First-principles data

low-density amorphous InGaZnO4 (5.24 g/cm³), O atom (bonded to 1 In, 1 Ga and 1 Zn; 2.99 Å from the defect) at an O vacancy (charge +2; the missing O was bonded to 2 In, 1 Ga and 1 Zn; nearest metals Zn at 1.9 Å, Ga at 2.0 Å, In at 2.3 Å, In at 3.1 Å and In at 3.6 Å)
functional: r2SCAN meta-GGA
remark: not checked against measurements; a learned potential made the glass; includes a lasting rearrangement of the glass; without the cell's charged background, about 0.2 eV higher per unit of positive charge; with the core hole its sign may differ
O 1s binding energy shift in the initial-state approximation, relative to the O mean in the pristine film: 0.48 eV
initial-state O 1s core-level binding energy shift relative to the same atom in the defect-free structure: 0.22 eV